{"compound": "titanium(III) nitride", "space_group": "Fm-3m", "system": "C atom adsorption on the (100) surface, bulk-terminated (501) vicinal surface with [010] steps and 10.5 Å wide terraces, C in a step site with 8.4 Å of step per C, coordinated to 1 N and 1 Ti of the step edge", "method": "RPBE on rescaled PBEsol geometries", "remark": "not checked against measurements; a single point with large forces left, so relaxing it would change the energy; the surface rearranges with the guest at the step, so a lower structure may exist", "ΔE vs. lowest-energy terrace site [eV]": -1.49}